Calculated properties

When thermal ALD of ZrSi2 on Si-terminated ZrSi2(021) (axes c < a < b) from Zr(CH3)2Cp2, then SiH3Cl (doses: 10 Pa for 2 s then 100 Pa for 10 s, with 5 s purges) is calculated with a mean-field microkinetic model on RPBE//rev-vdW-DF2 (worse than guessing on published processes) (remark: this model missed its lab check; the model has no sink for the precursor's carbon, so any that stays limits growth; no growth of ZrSi2; that may be false, as this functional puts deposition too far uphill), the net GPC (Si, 100 °C) is 0.00 atoms/nm², the net GPC (Zr, 100 °C) is 0.00 atoms/nm², the net GPC (Si, 200 °C) is 0.00 atoms/nm², the net GPC (Zr, 200 °C) is 0.00 atoms/nm², the net GPC (Si, 300 °C) is 0.00 atoms/nm² and the net GPC (Zr, 300 °C) is 0.00 atoms/nm².
We ran a mean-field microkinetic model on RPBE//rev-vdW-DF2 (worse than guessing on published processes) on thermal ALD of TiSi2 on Si/Ti-terminated C54-TiSi2(131) (axes a < b < c) from TiBr4, then Si3H8 (doses: 10 Pa for 2 s then 100 Pa for 10 s, with 5 s purges) (remark: this model missed its lab check; some by-products' volatility is assumed; etching; that may be false, as this functional puts deposition too far uphill; etching may be this functional's error) and found that its net GPC (Si, 400 °C) is -2.1 atoms/nm² and its net GPC (Ti, 400 °C) is -1.1 atoms/nm².
When thermal ALD of Mo3Si on Si-terminated Mo3Si(110) from MoCl5, then SiH4 (doses: 10 Pa for 2 s then 100 Pa for 10 s, with 5 s purges) is calculated with a mean-field microkinetic model on optB88-vdW//rev-vdW-DF2 (worse than guessing on published processes) (remark: this model missed its lab check; some by-products' volatility is assumed; etching; that may be false, as this functional puts deposition too far uphill; the amount may depend on the film's assumed reach), the net GPC (Si, 400 °C) is -1.7 atoms/nm².
When thermal ALD of Ti5Si3 on Si/Ti-terminated Ti5Si3(0001) from Ti(N(CH3)2)2Cl2, then SiHCl3, then H2 (doses: 10 Pa for 2 s then 100 Pa for 10 s then 100 Pa for 10 s, with 5 s purges) is calculated with a mean-field microkinetic model on optB88-vdW//rev-vdW-DF2 (worse than guessing on published processes) (remark: this model missed its lab check; growth from the precursor alone may be false; the model has no sink for the precursor's carbon, so any that stays limits growth; some by-products' volatility is assumed; etching, with solid C favoured; that may be false, as this functional puts deposition too far uphill; the amount may depend on the film's assumed reach; the precursor alone deposits more if its residues can form a compound), the net GPC (Si, 400 °C) is -5.6 atoms/nm² and the net GPC (Ti, 400 °C) is -9.4 atoms/nm².